Computed values

Within PBEsol, Ag2CdGeTe3Se (Cm) is found to have a cell volume per atom of 29.7 A^3/atom. hexagonal YTeF (P6_3/mmc) was studied in SevenNet-0 (machine-learned potential), where its formation energy from the elements equals -2.52 eV per atom. Within SevenNet-l3i5 (machine-learned potential), rhombohedral HgGaSbTe (R3m) is found to have a Hill shear modulus of 13.26 GPa, a VRH-averaged elastic modulus E of 34.88 GPa, a stiffness matrix element C11 of 52.76 GPa, a stiffness matrix element C12 of 24.16 GPa, a stiffness matrix element C13 of 18.57 GPa and a stiffness matrix element C33 of 54.71 GPa. Within HSE06, rhombohedral Be3Zn4S5Se2 (R3m) (+4.5% shear strain between [1-100] and [0001]) is found to have a calculated energy gap of 3.76 eV. orthorhombic Al3NbW2Ag2 (Pmm2) (at 3 GPa) was studied in HSE06, where its calculated energy gap equals 0.00 eV. PbRhO3 (P63/mmc) (on the lattice of BaRhO3) was studied in r2SCAN, where its density of electronic states g(E) within roughly 0.2 eV on either side of the Fermi level equals 0.543 states/eV per atom. Within HSE06, rhombohedral YIn3B4O12 (R32) (at 16 GPa) is found to have a calculated direct band gap of 6.152 eV. Within LDA, tetragonal PdTl2Br4Cl2 (I4/mmm) is found to have a calculated direct band gap of 0.301 eV. Within vdW-DF-cx, hexagonal LaCu3Al2 (P6/mmm) (remark: without LO-TO splitting) is found to have a highest phonon wavenumber at q = 0 (without LO–TO splitting) of 340 cm^-1. Within SevenNet-l3i5 (machine-learned potential), hexagonal Hf3Zr3RuBi2 (P-62m) is found to have a formation energy from the elements of -0.37 eV per atom. tetragonal Zn7CuO8 (P4/mmm) (+2% biaxial strain in the (110) plane) was studied in r2SCAN, where its cell volume per atom equals 9.9 A^3/atom. Na2InAlS4 (I-4) was studied in PBEsol, where its hole effective mass (harmonic mean over directions) equals 0.737 m_0, its Hill shear modulus equals 10.53 GPa, its VRH-averaged elastic modulus E equals 28.47 GPa, its stiffness matrix element C11 equals 69.83 GPa and its stiffness matrix element C12 equals 28.75 GPa.